Simulation summary

AuAl2 (Fm-3m), Cr on Al's site, rich limits set by the pure elements or spontaneous vacancies, ignoring other compounds by RPBE on r2SCAN geometries (remark: not checked against measurements) -> Cr impurity formation energy in the Au-rich limit, referenced to bulk Cr 0.75 eV, Cr impurity formation energy in the Al-rich limit, referenced to bulk Cr 1.38 eV
clean Si0.5Ge0.5(100)-p(2×2) with buckled dimers, C atom (bonded to H, 2 C and Ru; one of 8 alike) of intact adsorbed RuCp2, adsorbed at an areal density of 0.82/nm² by HSE06 ΔSCF on r2SCAN+rVV10 geometries (remark: its lab check passed, but had no case like this; one random arrangement of the alloy; partly dissociated, with a bond stretched by over 18%; less sure, as electrons probably drifted into a level that the hole pulls down) -> C 1s binding energy (referenced to the vacuum level of the adsorbate-free surface, calibrated to one measured line) 290.14 eV